Relaxed structures from a DFT study of the gas-phase protolysis Hf(CH3O)4 + CH3CH2OH → Hf(CH3CH2O)(CH3O)3 + CH3OH

They can include metastable forms and fragments. Learned potentials proposed many of the starting structures.

A free molecule (5 C, 14 H, 1 Hf and 4 O atoms, singlet), relaxed in ωB97X-D3(BJ):
24
pbc="F F F"
Hf 0.063 0.08 0.59
C -0.389 -1.228 -2.986
H 0.565 -0.682 -3.057
H -0.533 -1.801 -3.917
H -1.201 -0.488 -2.905
C -0.386 -2.151 -1.774
H 0.419 -2.903 -1.873
H -1.34 -2.708 -1.72
O -0.204 -1.437 -0.584
C -2.544 0.274 2.645
H -3.102 1.22 2.523
H -2.227 0.197 3.7
H -3.236 -0.561 2.433
O -1.444 0.235 1.792
C 0.273 2.827 -1.268
H -0.522 3.541 -0.987
H 1.248 3.326 -1.128
H 0.159 2.593 -2.342
O 0.194 1.667 -0.501
C 2.877 -0.408 2.293
H 3.312 -1.382 2.005
H 3.627 0.376 2.085
H 2.693 -0.424 3.382
O 1.698 -0.164 1.594

The reactants' complex (6 C, 18 H, 1 Hf and 5 O atoms, singlet), relaxed in ωB97X-D3(BJ):
30
pbc="F F F"
Hf -0.498 0.274 0.091
C -0.536 -1.398 -2.617
H 0.221 -1.173 -3.391
H -1.474 -0.882 -2.899
H -0.729 -2.487 -2.642
O -0.088 -1.004 -1.352
C -3.19 1.856 -0.992
H -2.86 2.907 -1.079
H -4.043 1.822 -0.289
H -3.555 1.528 -1.982
O -2.152 1.041 -0.552
C 1.845 2.486 0.578
H 1.601 3.487 0.977
H 2.543 2.622 -0.269
H 2.377 1.924 1.37
O 0.692 1.819 0.171
C -2.441 -0.617 2.409
H -2.393 -0.161 3.415
H -2.776 -1.664 2.53
H -3.213 -0.081 1.827
O -1.187 -0.567 1.78
C 3.126 -0.93 -0.333
H 3.859 -1.593 -0.818
H 3.671 -0.167 0.243
H 2.537 -0.432 -1.118
C 2.216 -1.739 0.568
H 1.661 -2.491 -0.014
H 2.792 -2.246 1.36
O 1.281 -0.84 1.193
H 0.713 -1.295 1.838
